DFT results

Cl_O defect in a-In-Ga-Zn-O with a cation ratio of In:Ga:Zn = 4:1:1, charge +1, as a chloride ion, with Cl bonded to Zn at 2.68 Å, In at 2.71 Å, In at 2.73 Å
functional: r2SCAN meta-GGA
remark: a learned potential made the glass
highest harmonic LVM wavenumber of the defect in a rigid host: 213 cm^-1
Bader partial charge on that chlorine: -0.70 e

lone C atom on a single substrate-free layer of pristine 2D h-BN
functional: rev-vdW-DF2 on r²SCAN+rVV10 geometries
remark: r2SCAN+rVV10 missed the one such barrier measured; bonds of the sheet break open; a trap on the path costs more to leave; the atom probably desorbs more easily than it passes; assumes that the spin changes freely; partly strain, at r2SCAN+rVV10's lattice constant
energy barrier for passing through the sheet from the landing site: 1.61 eV

beta-Si3N4 [P63/m], C on Si's site next to Ti on Si's site, charge +1, spin 1/2, about C1 symmetry, nucleus: N with 3 Si at 1.73 Å, 2.8 Å from the atom with the most spin
functional: HSE06 hybrid DFT
a_iso(¹⁴N): 1.50 MHz
axial part b of the ¹⁴N hyperfine interaction (A∥ = a_iso + 2b): 1.18 MHz
CQ(¹⁴N): -2.31 MHz
quadrupolar asymmetry parameter ηQ: 0.08
atomic spin population (Voronoi partitioning): 0.017 electrons
spin-up minus spin-down s occupation in the atom's PAW sphere: 0.001 electrons

HfO2 [Pca21], Ti on Hf's site next to a vacancy of O, charge -2, spin 1, on the O site with 4 Hf at a mean 2.18 Å, about C1 symmetry, nucleus: O with 2 Hf at 2.04 Å and 1 Ti at 2.19 Å, 2.19 Å from the atom with the most spin
functional: HSE06 hybrid DFT
remark: the electron may be partly the host's own; the sign means little, as η is near 1
¹⁷O NQCC: -1.24 MHz
quadrupolar asymmetry parameter ηQ: 0.97

initially bare Nb(110), after adsorbing 6.5 S per nm², reaction H2S(g) → S(surface) + H2(g), 0.92 nm² cell
functional: r²SCAN+rVV10
remark: this method missed its lab check
average reaction energy from zero to this coverage: -3.30 eV

the gas-phase oxidative addition Ir(hfac)(CO)2 + SiH4 → IrH(SiH3)(hfac)(CO)2, hfac: hexafluoroacetylacetonate
functional: transition-state theory with Eckart tunneling on PBE0-D3(BJ)//ωB97X-D3(BJ)
remark: the same calculation in ωB97M-V missed its lab check on rates; may be far slower at low pressure
log10 of the high-pressure-limit rate constant (cm³ molecule⁻¹ s⁻¹) at 100 °C: -20.0
log10 of the high-pressure-limit rate constant (cm³ molecule⁻¹ s⁻¹) at 200 °C: -18.6
log10 of the high-pressure-limit rate constant (cm³ molecule⁻¹ s⁻¹) at 300 °C: -17.6
log10 of the high-pressure-limit rate constant (cm³ molecule⁻¹ s⁻¹) at 400 °C: -16.9

4H-carborundum [P6_3mc, no. 186], Mg_Si–P_C complex, 4H polytype, charge -1, C3v symmetry, local vibrational mode: the 2nd highest of 5, mostly of atoms other than the defect's Mg
functional: RPBE at r²SCAN's lattice
remark: may lie within the host's longitudinal optical band
ω_harm: 955 cm^-1

(2×1) reconstruction of clean Si(001), reaction B(CH3)3(g) → B(CH3)2* + CH3* (dissociative adsorption; the two halves go to the two atoms of one dimer) at whichever two nearby dimer atoms give the lowest path (bare Si and bare Si), cell area 2.36 nm²
functional: RPBE//r²SCAN+rVV10
remark: r2SCAN+rVV10 missed its lab check on barriers
activation energy Ea measured from the adsorbed state: 0.28 eV
saddle-point energy relative to the reactant asymptote: 0.39 eV
barrier ΔE‡ to the back reaction: 1.72 eV
effective activation barrier E_eff (maximum height of any state above any preceding state): 0.39 eV

reaction Rh(EtCp)(CO)2* → Rh(EtCp)(CO)* + CO* on Rh(111) precovered with 1.3 (EtCp) per nm², supercell area of 1.57 nm²
functional: harmonic transition-state theory on r²SCAN+rVV10//rev-vdW-DF2
remark: the same calculation in rev-vdW-DF2 missed its lab check on clean surfaces' barriers; the slab's lower magnetic state isn't used; may be too fast, as any rise to the separated fragments isn't counted
log₁₀ of the forward rate constant kf (s⁻¹) at 200 °C: 11.8
log₁₀ of the forward rate constant kf (s⁻¹) at 300 °C: 11.9
log₁₀ of the forward rate constant kf (s⁻¹) at 400 °C: 12.0
log10 of the reactive uptake coefficient at 300 °C, excluding site blocking by the layer: 0.0

amorphous indium gallium zinc oxide with an atomic ratio of In:Ga:Zn = 2:3:1, O atom (bonded to 2 In, 1 Ga and 1 Zn; 2.60 Å from the defect) at an O vacancy with one H 5.5 Å away (charge +1; as H on metal; the missing O was bonded to 1 In and 2 Ga; the metals nearest to the vacant site are Ga at 1.8 Å, Ga at 2.1 Å, In at 2.3 Å, Ga at 2.8 Å and Ga at 3.3 Å)
functional: r2SCAN meta-GGA
remark: such values missed their lab check; a learned potential made the glass
C_Q (e²qQ/h) of ¹⁷O: 2.69 MHz
ηQ: 0.81

Na-Al co-doped wurtzite ZnO with 8.33% Na and 8.33% Al on the cation sites, cell relaxed to zero stress, single Zn40Na4Al4O48 SQS, all units switched together via the layered hexagonal phase
functional: HSE06 on r²SCAN+rVV10 geometries
remark: not checked against measurements
transition-state energy for polarization switching, relative to the initial polar state: 89.4 meV per formula unit

monoclinic (P21/c) HfO2 with Y on 12.5% of the cation sites and Mo on 6.25% of the cation sites, stress-free, one quasi-random Hf26Y4Mo2O64 cell
functional: HSE06 hybrid DFT
remark: not checked against measurements
calculated band-gap energy (counting any defect levels): 3.12 eV

Si2CN4 [Aea2], Be on Si's site
functional: DD-RSH-CAM
remark: a charge may not be stable
(2+/3+) level relative to the valence band maximum: 0.02 eV
(2+/3+) level's depth below the conduction band minimum: 7.44 eV
(+/2+) level relative to the valence band maximum: 0.27 eV
(+/2+) level's depth below the conduction band minimum: 7.19 eV

an O vacancy near the interface of HfSiO4 on Si(001), 7.4 Å into the amorphous HfSiO4 from interface 2, the lower (001) face of Si against HfSiO4, at a site bonded to 1 Hf + 1 Si
functional: HSE06 hybrid DFT
remark: one site in one model; a metastable level; not converged with the cell's size; a lower structure may be missing; this method missed its lab check
ε(+2/+1) − E_VBM, Si: 0.54 eV
(+2/+1) charge transition level below the CBM of Si: 0.59 eV
+2/+1 CTL referenced to the VBM of amorphous HfSiO4: 3.68 eV
(+2/+1) charge transition level below the CBM of amorphous HfSiO4: 2.22 eV

a-Si:H with 10 at.% H (H12Si108 model), reaction Si-Si + HBr → Si-Br + H-Si of one molecule with one Si-Si bond, at one 2.33 Å bond picked for a low transition state, with the attacked Si bonded to 4 Si, and the leaving Si to 4 Si at angles of 89°, 111° and 134° to the bond, with the molecule beside it, before it reacts
functional: r²SCAN+rVV10
remark: a learned potential made the glass
Bader effective charge of the Si being attacked: -0.03 e
QTAIM charge of the leaving Si atom: 0.02 e
AIM charge on the bromine atom from the reactant molecule: -0.20 e
Bader charge on the transferred H atom: 0.12 e

HCOOH adsorbed on the (0001) surface of ruthenium precovered with 1.3 cod per nm², 1.59 nm² cell, cod: 1,5-cyclooctadiene
functional: RPBE//rev-vdW-DF2
remark: the same calculation in rev-vdW-DF2 missed its lab check on clean surfaces
adsorbate binding energy (negative = attractive): -0.02 eV